DFT results

Calculations on Zr2MoPd in P4/mmm with HSE06 yield a bulk modulus K of 150 GPa.
With GGA-PBEsol, we obtain for MgRbAsBr6 in P312 a bulk modulus K of 14 GPa.
With PET-OMAD-S (machine-learned potential), we obtain for Sc3BPb in Pm-3m a bulk modulus K of 80 GPa.
Calculations on ZnMgLi2Rb2Se4 in C222 with MACE-MPA-0 (machine-learned potential) yield a bulk modulus K of 22 GPa.
Calculations on SrGe2Bi in P4/mmm with HSE06 yield a bulk modulus K of 48 GPa.
Calculations on PdPtHf2 in P4/mmm with GGA-PBEsol yield a bulk modulus K of 182 GPa.
With PET-MAD-S 1.6 (machine-learned potential), we obtain for WSnCu6Se7S in R3m a bulk modulus K of 53 GPa.
With GGA-PBEsol, we obtain for Au3AgLi4O4 in C2/m a bulk modulus K of 76 GPa.
With HISS, we obtain for Ru2NbTa5 in I4/mmm a bulk modulus K of 253 GPa.
With GGA-PBEsol, we obtain for InAuHf in F-43m a bulk modulus K of 126 GPa.
Measurements on GaP (zincblende, F-43m) find a bulk modulus of 88.7 GPa. Calculations on GaP in P42/mnm with GGA-PBEsol yield a bulk modulus K of 78 GPa.
Calculations on Cd3Zn2Se2Te3 in R3m with GGA-PBEsol yield a bulk modulus K of 49 GPa.
Calculations on Sn2PbTe3 in P-3m1 with GGA-PBEsol yield a bulk modulus K of 46 GPa.
Calculations on InPbSnI7 in Cm with GGA-PBEsol yield a bulk modulus K of 13 GPa.
With GGA-PBEsol, we obtain for MgZn3Se4 in Pm a bulk modulus K of 60 GPa.
With EAM (force field), we obtain for Ti6Mo3WAl2 in I4mm (remark: doubtful: it relaxed to a cell whose proportions differ from the given one's by over 8%) a bulk modulus K of 137 GPa.
With LDA, we obtain for PdCs2H6 in Fm-3m a bulk modulus K of 16 GPa.
With HSE06, we obtain for Ti4SiC3 in Pm-3m a bulk modulus K of 212 GPa.
With MACE-MPA-0 (machine-learned potential), we obtain for CdNa2STe in P3m1 a bulk modulus K of 24 GPa.
With GGA-PBEsol, we obtain for Hf2N2S in I4/mmm a bulk modulus K of 135 GPa.
Calculations on MgGeAs2 in Pna21 with PET-MAD-S 1.6 (machine-learned potential) yield a bulk modulus K of 57 GPa.
With GGA-PBEsol, we obtain for NiAuIn4 in P4/mmm a bulk modulus K of 85 GPa.
Calculations on In3Al5P6Bi2 in R3m with PET-MAD-S 1.6 (machine-learned potential) yield a bulk modulus K of 63 GPa.
Calculations on HfTi3C2N2 in Cmmm with GFN1-xTB (tight binding) yield a bulk modulus K of 221 GPa.